Simulation summary

MS-B86bl run on DyCu2Si2 in I4/mmm, +2% uniaxial strain along [001] (remark: doubtful: the cells may be in different spin or electronic states, so their differences needn't come from the stated change) finished: electronic DOS in a window of about ±0.2 eV centered on the Fermi energy = 1.304 states/eV per atom, spin polarization near the Fermi level = -80.41 %, maximum spin magnetic moment on a single atom = 4.554 Bohr magnetons [observed: unstrained DyCu2Si2 (I4/mmm): ordered moment = 8.3 μB (for Dy)]